First-principles data

RS-DDH run on orthorhombic AIS (remark: doubtful: the k-mesh, or the interpolation on it, may be too coarse) finished: reflectance at 589 nm = 19.83 %, refractive index at 589 nm = 2.557, extinction coefficient at 589 nm = 0.324; vs measured: AgInS2 (chalcopyrite, I-42d): refractive index 2.5
DFT-r2SCAN run on CaIrGaSn (space group Cmc21), at 1.5 GPa finished: lattice constant a = 4.269 Å, lattice constant b = 10.50 Å, lattice constant c = 7.224 Å, density = 8.628 g/cm³, mean distance to the nearest neighbour = 2.711 Å, shortest distance from Ga to its first shell of neighbours = 2.603 Å
DFT-r2SCAN run on La5Cu4Al intermetallic (space group P4/mmm, No. 123) finished: shear modulus (Hill average) = 23.20 GPa, Young's modulus (Hill average) = 61.00 GPa, elastic constant C11 = 84.39 GPa, elastic constant C12 = 37.96 GPa, elastic constant C13 = 42.47 GPa, elastic constant C33 = 78.55 GPa
PBEsol+DMFT run on V4FeAl2O (space group P-3m1) finished: largest lasting moment of a d shell in the paramagnet = 0.509 μB, largest instantaneous moment of a d shell = 1.925 μB, mass enhancement of the quasiparticles = 1.502
HSE06+D3(BJ) run on C14H18Br2N2Pd (space group P-1, No. 2) (remark: doubtful) finished: hole mass (harmonic mean over directions) = 4.136 m_e
GAM run on scandium copper hafnium nitride (ScCuHf2N4) (space group Cmcm, No. 63) (remark: doubtful: it includes the strain energy of another functional's geometry) finished: energy of formation = -0.60 eV/atom
DFT-PBEsol run on TaCoSi (space group Pnma) finished: volume = 12.9 Å³/atom
DFT-PBEsol run on MnFe4Pt3 intermetallic (space group Pm, No. 6), (001) biaxial strain, ε = -1% finished: volume = 12.5 Å³/atom